Calculated properties

Within r2SCAN+rVV10, a shorted capacitor of polar (Pca21) Hf0.5Zr0.5O2 (111) between Ir(111) electrodes (6 cation planes thick, ordered alloy, fcc Ir strained to fit the film, abrupt single-domain model, polarization counted from cubic fluorite, with 1/2 O removed and 1/2 N added for each outermost cation at its top interface, polarized toward the top interface) (remark: not checked against measurements) is found to have a zero-field out-of-plane polarisation of the structure at the film centre, referenced to the cubic fluorite phase of 28.9 μC cm⁻², a D (mid-film) of 27.8 μC cm⁻², a mid-film strain along the film normal, referenced to bulk with identical in-plane lattice constants of 0.0 % and an average out-of-plane polar cation–anion displacement in the bulk of 0.17 Å.
RuF5(ads) → RuF4(ads) + F(ads) on Al-terminated RuAl(100), CH3-precovered at 5.6 nm⁻² (1.07 nm² cell) was studied in harmonic transition-state theory on RPBE//rev-vdW-DF2 (remark: the layer rearranges into a higher form than its reference, and a lower one may exist; any barrier to entering the layer is left out), where its common logarithm of the reaction probability per surface collision from the gas phase at 300 °C, layer blocking not included equals 0.0.
a short-circuited ZrN(111)/Ga$_{0.67}$Sc$_{0.33}$N(0001)/ZrN(111) capacitor with a wurtzite film and N-terminated electrodes (8 cation layers thick, ordered alloy with minority cations in zigzag chains, rock-salt ZrN strained to match the film, abrupt interfaces, single domain) was studied in RPBE on r2SCAN+rVV10 geometries (remark: the same calculation in HSE06 missed its lab check; an electrode reconstructed), where its n-type SBH (polarization away from the interface) equals 2.75 eV, its E$_C$ − E$_F$ at the interface that the polarisation points towards equals 1.32 eV, its hole Schottky barrier height with polarization pointing away from the interface equals 0.35 eV and its depth of the valence-band maximum below the electrode Fermi level (P toward the interface) equals 1.79 eV.
the gas-phase dissociative electron attachment e⁻ + Sb(SiMe3)Cl2 → Sb(SiMe3)Cl⁻ + Cl was studied in B2GP-PLYP-D3(BJ)//ωB97X-D3(BJ) (remark: not checked against measurements), where its thermochemical threshold at 0 K equals 1.59 eV.
the gas-phase conversion of SiF$_3$OCH$_3$ to SiF$_2$(OCH$_3$)$_2$ via protonolysis by CH$_3$OH with release of HF was studied in r2SCAN-D4//ωB97X-D3(BJ) (remark: the same calculation in ωB97M-V missed its lab check on activation energies), where its H(TS) − H(separated reactants) at 298 K on the singlet (S = 0) surface equals 66.9 kJ/mol.
Manganese at an interstitial site ($\mathrm{Mn_{i}}$) in AlInP$_2$ (space group P-4m2) (optimal growth conditions for doping, Mn at -0.58 eV on a chemical-potential scale where the pure element is 0) was studied in r2SCAN with HSE06 band edges (remark: a lower state may be missing; not checked against measurements), where its formation energy at the VBM for charge state +2 equals -0.47 eV, its formation energy at the VBM for charge state +1 equals 0.95 eV, its formation energy at the VBM for charge state 0 equals 2.91 eV, its formation energy at the VBM for charge state -1 equals 5.26 eV and its defect formation enthalpy with the Fermi energy at midgap equals 1.79 eV.
H_i in a-In-Ga-O (In:Ga = 3:1) (q = +1, O–H group with O–In = 2.12, 2.38, 2.51 Å and H···O = 1.72 Å to the next O) was studied in DFT-r2SCAN (remark: a learned potential made the glass; this method's wavenumbers just missed their lab check), where its harmonic O-H stretching frequency equals 3126 cm⁻¹, its r(O–H) equals 0.993 Å and its Bader charge of H equals 0.61 e.
An O atom (bonded to 2 In and 2 Ga; 3.18 Å from the defect) at an O vacancy (charge +2; the missing O was bonded to 4 In; nearest metals In at 1.8 Å, In at 2.3 Å, In at 2.5 Å, In at 2.8 Å and Ga at 3.5 Å) in amorphous In-Ga-O with In:Ga = 2:1 was studied in DFT-r2SCAN (remark: such values missed their lab check; a learned potential made the glass; includes a lasting rearrangement of the glass), where its ¹⁷O quadrupole coupling constant (C_Q) equals 3.03 MHz and its asymmetry η$_Q$ of the quadrupole coupling tensor equals 0.73.
Within B2GP-PLYP-D3(BJ)//ωB97X-D3(BJ), the gas-phase ion-pair formation e⁻ + Ru(vtms)(CO)4 → Ru(CO)4⁻ + SiMe3(vinyl)⁺ + e⁻ (vtms: vinyltrimethylsilane) (remark: not checked against measurements) is found to have a thermochemical threshold at 0 K of 8.57 eV.
Within LAK on r2SCAN geometries, an O atom (bonded to 2 In and 1 Zn at 1.90 to 2.10 Å) in In-Ga-Zn oxide (amorphous, 3:2:1 metal atomic ratio) (sample 6, generated by quenching, no defect introduced) (remark: such values missed their lab check; a learned potential made the glass) is found to have a ¹⁷O quadrupole coupling constant (C_Q) of 4.10 MHz.
Within r2SCAN+rVV10, GaN(10-10) with one F on each top Ga and one H on each top N, after 6.1 N per nm² are each replaced by 3 F (A = 0.99 nm² per surface cell) is found to have an avg. Bader partial charge, added F on 2 Ga of -0.76 e and a mean F-Ga bond length for added F bonded to 2 Ga of 1.954 Å.
Within DFT-HSE06, the germanium-vacancy pair ($\mathrm{Ge_{Al}}$–$\mathrm{V_{Al}}$) in wurtzite aluminum nitride (charge +1, spin 3/2, about Cs symmetry, nucleus: Al with 4 N at 1.87 to 1.89 Å, 1.88 Å from the atom with the most spin, mean of 2 alike) (remark: the isotropic part lacks core polarization) is found to have a ²⁷Al isotropic hyperfine coupling constant of -9.41 MHz and a ²⁷Al dipolar hyperfine coupling b (A$_∥$ = a$_{iso}$ + 2b) of 0.38 MHz.